Calculated properties

crystal, space group, method, result
zinc hexafluorozirconate (ZnZrF6), R-3, r2SCAN, mean Bader charge (Zn) 1.57 e; mean Bader charge (Zr) 2.91 e; mean Bader charge (F) -0.75 e
TlPt(SO4)2, C2/m, r²SCAN shifted to the HSE06 gap, refractive index at 589 nm (at 31° from a) 1.88; refractive index at 589 nm (along b) 1.92; refractive index at 589 nm (at 28° from c) 1.93
SnWF5, C2/c, r²SCAN+U, mean Bader basin volume (Sn) 21.4 Å³; mean Bader basin volume (W) 14.0 Å³; mean Bader basin volume (F) 14.1 Å³
Rb2Fe2Br7, P1, r²SCAN+U+rVV10, formation energy -1.18 eV/atom
Mg14GaBi, P-6m2, r2SCAN, absorption of a small sphere in water (400 to 700 nm) 6.2 μm²/μm³; absorption of a small sphere in water (700 to 1350 nm) 1.7 μm²/μm³
Mg2In5, P4/mbm, r2SCAN, resistivity times mean free path along worst axis 11.1 ×10⁻¹⁶ Ω m²
C14H15BrO, P21, r²SCAN+rVV10, field gradient Vzz (O) -17.8 ×10²¹ V/m²; field gradient's asymmetry (O) 0.22; quadrupole coupling size (O) 11.0 MHz; highest NQR line (O) 3.27 MHz; field gradient Vzz (Br) 73.9 ×10²¹ V/m²; field gradient's asymmetry (Br) 0.10
Fr3MnO4, Imm2, r²SCAN+U+rVV10, hole mass (along b) 6.9 m_e; hole mass (along c) 17 m_e; hole mass (along a) 18 m_e